We ran r2SCAN on an O atom (bonded to 1 In, 1 Ga and 1 Zn; to 1 In, 1 Ga and 2 Zn without the defect; 3.11 Å from the defect) at interstitial H (charge -1; as a hydroxyl; nearest metals Zn at 2.2 Å, Zn at 2.4 Å, In at 2.8 Å, Ga at 2.9 Å and Zn at 3.1 Å) in amorphous InGaZnO$_{4}$ (a-InGaZnO$_{4}$) (remark: such values missed their lab check; a learned potential made the glass; metals trap two of the electrons, and in HSE06 such forms are almost never as stable as charge +1; includes a lasting rearrangement of the glass) and found that its quadrupole coupling C_Q of ¹⁷O is 4.93 MHz and its field-gradient asymmetry η is 0.76.